When Sr2H3B5O11 (C2) is calculated with r2SCAN, the shortest H–O distance is 0.97 Å, the shortest B–O distance is 1.37 Å and the shortest Sr–O distance is 2.57 Å.

When BaGa2PaBr8 (P2/m) is calculated with r²SCAN+rVV10, the shortest Pa–Br distance is 2.75 Å, the shortest Ga–Br distance is 2.87 Å and the shortest Ba–Br distance is 3.16 Å.

We ran r2SCAN on Rb2K2V2O7 (C2/m) and found that its shortest V–O distance is 1.68 Å, its shortest Rb–O distance is 2.72 Å and its shortest K–O distance is 2.78 Å.

We ran r²SCAN+rVV10 on Y6CrSb2 (P-62m) and found that its shortest Y–Cr distance is 2.94 Å and its shortest Y–Sb distance is 3.18 Å.

We ran r2SCAN on RaTcH9 (P6_3/mmc) and found that its shortest Tc–H distance is 1.64 Å and its shortest Ra–H distance is 2.86 Å.

We ran r2SCAN on Tl2ScIO8 (Cmmm) and found that its shortest I–O distance is 1.88 Å, its shortest Sc–O distance is 2.00 Å and its shortest Tl–O distance is 2.15 Å.

We ran r2SCAN on Ca2MgPd4Sb3 (P-4m2) and found that its shortest Pd–Sb distance is 2.57 Å, its shortest Mg–Pd distance is 2.67 Å and its shortest Ca–Sb distance is 3.33 Å.

We ran r2SCAN on MgCuBi (P63mc) and found that its shortest Mg–Cu distance is 2.72 Å and its shortest Cu–Bi distance is 2.74 Å.

We ran r2SCAN on LiSr2ScB4O10 (P2_1/c) and found that its shortest B–O distance is 1.34 Å, its shortest Li–O distance is 1.98 Å, its shortest Sc–O distance is 2.09 Å and its shortest Sr–O distance is 2.48 Å.

When V3C (Pnma) is calculated with r2SCAN, the shortest V–C distance is 2.09 Å.

We ran r2SCAN on Zr2TaAl2 (P4/mbm) and found that its nearest-neighbour Al–Al distance is 2.56 Å, its shortest Zr–Al distance is 2.75 Å and its shortest Ta–Al distance is 2.85 Å.

We ran r2SCAN on Y6GaSi2 (Immm) and found that its nearest-neighbour Si–Si distance is 2.37 Å, its shortest Y–Si distance is 2.86 Å and its shortest Y–Ga distance is 3.07 Å.

We ran r2SCAN on ReB2-type MnB2 and found that its nearest-neighbour B–B distance is 1.75 Å and its shortest Mn–B distance is 2.09 Å.

We ran r2SCAN on Sc6CuSe2 (P-62m) and found that its shortest Sc–Cu distance is 2.64 Å and its shortest Sc–Se distance is 2.84 Å.

We ran r2SCAN on FrBrF2 (R-3m) and found that its shortest Br–F distance is 1.97 Å and its shortest Fr–F distance is 3.09 Å.

When CaInN (P4/nmm) is calculated with r2SCAN, the shortest In–N distance is 2.07 Å and the shortest Ca–N distance is 2.36 Å.